Calculated properties

non-crystalline InGaZnO4 formed by cooling at 270 kelvin per picosecond, O atom (neighbours Zn at 1.96 Å (which has 4 O), In at 2.03 Å (5 O), In at 2.13 Å (6 O)), pristine, quenched model 6, 1 eV broadening, energies calibrated against the measured ZnO peak / r2SCAN with a full core hole (remark: such values missed their lab check; a learned potential made the glass) / O K-edge absorption threshold (taken at a cross-section of 0.25 Mb): 530.93 eV / O K-edge XAS centroid (528–548 eV): 538.02 eV / energy position of peak 1 of 3 in the O K-edge X-ray absorption near-edge structure: 533.0 eV / position of the 2nd of 3 oxygen K-edge absorption peaks: 535.7 eV / position of the 3rd of 3 oxygen K-edge X-ray absorption peaks: 538.1 eV